First-principles data

* InZnHf2 (P4/mmm): r2SCAN+SOC (remark: doubtful) average band velocity magnitude at EF 3.024 10⁵ m/s
* ZnZrSc2 (P4/mmm): DFT-r2SCAN (remark: doubtful) average band velocity magnitude at EF 2.422 10⁵ m/s
* HfN (P6_3/mmc): DFT-r2SCAN (remark: doubtful) average band velocity magnitude at EF 5.367 10⁵ m/s
* PtIrSc2 (P4/mmm): r2SCAN+SOC average band velocity magnitude at EF 6.221 10⁵ m/s
* HfPo (P6_3/mmc): DFT-HSE06 (remark: doubtful) average band velocity magnitude at EF 4.459 10⁵ m/s
* GaPdZr2 (P4/mmm): r2SCAN+SOC (remark: doubtful) average band velocity magnitude at EF 3.970 10⁵ m/s
* RhWV2 (P4/mmm): DFT-r2SCAN (remark: doubtful) average band velocity magnitude at EF 2.542 10⁵ m/s
* Ag2Sn (I4/mmm): HISS+SOC (remark: doubtful) average band velocity magnitude at EF 11.87 10⁵ m/s
* InAgAu (I4mm): DFT-r2SCAN (remark: doubtful) average band velocity magnitude at EF 12.50 10⁵ m/s
* L12 AgCu3 (Pm-3m): DFT-HSE06 (remark: doubtful) average band velocity magnitude at EF 11.74 10⁵ m/s
* FeSc2Mg (P4/mmm): DFT-r2SCAN (remark: doubtful) average band velocity magnitude at EF 3.477 10⁵ m/s
* AlAu2Zr (Fm-3m): DFT-r2SCAN average band velocity magnitude at EF 7.578 10⁵ m/s
* Mg3Ba (Fm-3m): DFT-PBEsol (remark: doubtful) average band velocity magnitude at EF 3.071 10⁵ m/s
* RhIr (Pmmn): DFT-r2SCAN (remark: doubtful) average band velocity magnitude at EF 4.749 10⁵ m/s
* 1T-TiSSe: DFT (LDA) average band velocity magnitude at EF 3.262 10⁵ m/s
* BaGa (P63/mmc): HSEsol (remark: doubtful) average band velocity magnitude at EF 3.834 10⁵ m/s
* FeMoTa2 (Fm-3m): DFT-r2SCAN (remark: doubtful) average band velocity magnitude at EF 3.921 10⁵ m/s
* ZnPtSrBa (R3m): DFT-PBEsol (remark: doubtful) average band velocity magnitude at EF 3.077 10⁵ m/s
* GaPdLa2 (P4/mmm): DFT (LDA) average band velocity magnitude at EF 3.587 10⁵ m/s
* Mg3Ga (P-6m2): DFT-HSE06 (remark: doubtful) average band velocity magnitude at EF 9.913 10⁵ m/s
* CuPd2V (P4/mmm): DFT-PBEsol (remark: doubtful) average band velocity magnitude at EF 3.398 10⁵ m/s
* ScPo (P6_3/mmc): BEEF-vdW (remark: doubtful) average band velocity magnitude at EF 2.642 10⁵ m/s
* BiPdMg2 (P4/mmm): MS-PBEl (remark: doubtful) average band velocity magnitude at EF 8.504 10⁵ m/s
* SnTe3 (P4/mmm): DFT-HSE06 (remark: doubtful) average band velocity magnitude at EF 11.59 10⁵ m/s
* PbCa (P4/mmm): DFT (LDA) (remark: doubtful) average band velocity magnitude at EF 9.049 10⁵ m/s
* Pt2NbMg (P4/mmm): WC (remark: doubtful) average band velocity magnitude at EF 5.877 10⁵ m/s
* Ag3Al (P-6m2): r2SCAN+SOC (remark: doubtful) average band velocity magnitude at EF 11.86 10⁵ m/s
* PdMgSrBa (R3m): TASK (remark: doubtful) average band velocity magnitude at EF 3.887 10⁵ m/s
* Np (P4/nmm): MS-B86bl (remark: doubtful) average band velocity magnitude at EF 2.127 10⁵ m/s
* Ni3In (I4/mmm): vdW-DF-C09 average band velocity magnitude at EF 1.845 10⁵ m/s
* YScAgCu (F-43m): DFT-HSE06 (remark: doubtful) average band velocity magnitude at EF 5.340 10⁵ m/s
* ZnSr2Ba (P4mm): r2SCAN+SOC (remark: doubtful) average band velocity magnitude at EF 2.928 10⁵ m/s